First-principles data

* RuPt (P4/mmm), +1.8% shear strain between [100] and [001]: MACE-MPA-0 (machine-learned potential) wavenumber of the lowest-lying optical phonon at the Brillouin zone centre (negative if imaginary) 136.2 cm⁻¹
* tetragonal Mo2IrSi3 (P4/mmm, no. 123): HSE03 wavenumber of the lowest-lying optical phonon at the Brillouin zone centre (negative if imaginary) 37.18 cm⁻¹
* Na2Te5 (C2/m): DFT-PBEsol wavenumber of the lowest-lying optical phonon at the Brillouin zone centre (negative if imaginary) 16.77 cm⁻¹
* cubic LuCu4In (F-43m, no. 216), +3.6% (001) biaxial strain, out-of-plane dimension fixed: PET-MAD-S 1.6 (machine-learned potential) wavenumber of the lowest-lying optical phonon at the Brillouin zone centre (negative if imaginary) 105.2 cm⁻¹
* tetragonal YSi2 (yttrium disilicide) (I4/mmm, no. 139): PET-OMAD-S (machine-learned potential) wavenumber of the lowest-lying optical phonon at the Brillouin zone centre (negative if imaginary) 192.0 cm⁻¹
* trigonal SrZrV2O8 (P-3m1, no. 164): PET-MAD-S 1.6 (machine-learned potential) wavenumber of the lowest-lying optical phonon at the Brillouin zone centre (negative if imaginary) -51.98 cm⁻¹
* rhombohedral GaS (gallium monosulfide) (R-3m, no. 166), under +1.5% shear between [11-20] and [0001]: r²SCAN+D3(BJ) wavenumber of the lowest-lying optical phonon at the Brillouin zone centre (negative if imaginary) 75.57 cm⁻¹
* orthorhombic Hf2AlN3 (Immm, no. 71): PET-OMat-S (machine-learned potential) wavenumber of the lowest-lying optical phonon at the Brillouin zone centre (negative if imaginary) 132.5 cm⁻¹